{"formula": "lone zinc adatom on monolayer WSe2", "xc": "PBEsol", "remark": "the same calculation in r2SCAN+rVV10 missed its lab check on barriers", "hopping diffusion barrier in the easiest direction [eV]": 0.039}
{"formula": "single P adatom on the Rh(110) surface", "xc": "RPBE", "remark": "the same calculation in r2SCAN+rVV10 missed its lab check on barriers", "hopping diffusion barrier in the easiest direction [eV]": 0.254, "hopping diffusion barrier in the second easiest direction [eV]": 0.999}
{"formula": "a single S adatom on bare NiAl(110)", "xc": "RPBE", "remark": "the same calculation in r2SCAN+rVV10 missed its lab check on barriers", "hopping diffusion barrier in the easiest direction [eV]": 0.521}
{"formula": "isolated Cr adatom on the bare MgO(100) surface", "xc": "rev-vdW-DF2", "remark": "the same calculation in r2SCAN+rVV10 missed its lab check on barriers", "hopping diffusion barrier in the easiest direction [eV]": 0.203}
{"formula": "a single Pb adatom on Cu(110)", "xc": "PBEsol", "remark": "the same calculation in r2SCAN+rVV10 missed its lab check on barriers", "hopping diffusion barrier in the easiest direction [eV]": 0.212, "hopping diffusion barrier in the second easiest direction [eV]": 1.082, "barrier for exchange with a surface atom [eV]": 0.426}
{"formula": "single Cl adatom on the Al(100) surface", "xc": "RPBE", "remark": "the same calculation in r2SCAN+rVV10 missed its lab check on barriers", "hopping diffusion barrier in the easiest direction [eV]": 0.031}
{"formula": "isolated W adatom on Pt(111) covered with 0.25 ML of N", "xc": "r2SCAN+rVV10", "remark": "not checked against measurements; the adatom is metastable, as it's lower once it enters or rearranges the surface; it may sink or react before it hops; the program warned about an electronic state; the added element's arrangement is assumed", "hopping diffusion barrier in the easiest direction [eV]": 1.370}
{"formula": "single S adatom on bare CoSi2(111), ending in a Si-Co-Si trilayer", "xc": "rev-vdW-DF2", "remark": "the same calculation in r2SCAN+rVV10 missed its lab check on barriers", "hopping diffusion barrier in the easiest direction [eV]": 0.373}
{"formula": "a single Ga adatom on monolayer WS2", "xc": "rev-vdW-DF2", "remark": "the same calculation in r2SCAN+rVV10 missed its lab check on barriers", "hopping diffusion barrier in the easiest direction [eV]": 0.108}
{"formula": "single Si adatom on the Ag(100) surface", "xc": "RPBE", "remark": "the same calculation in r2SCAN+rVV10 missed its lab check on barriers", "hopping diffusion barrier in the easiest direction [eV]": 0.849, "barrier for exchange with a surface atom [eV]": 0.263}